HI on aluminum-terminated D0₂₃-structured ZrAl$_{3}$(110) by r²SCAN+rVV10//rev-vdW-DF2 (remark: the same calculation in rev-vdW-DF2 missed its lab check on binding energies; some starts fell apart, so it may be short-lived) -> adsorption free energy in the harmonic approximation at 200 °C and 10 Pa 0.67 eV, adsorption free energy in the harmonic approximation at 300 °C and 10 Pa 0.89 eV, adsorption free energy in the harmonic approximation at 400 °C and 10 Pa 1.10 eV